Task: estimate the DFT-HSE06 result for cubic InMgYCa (F-43m).
Answer: calculated energy gap 0.00 eV

Q: What does DFT-r2SCAN give for hexagonal InPtTb (P-62m) (remark: 4f levels left out)?
A: The calculated energy gap is 0.00 eV.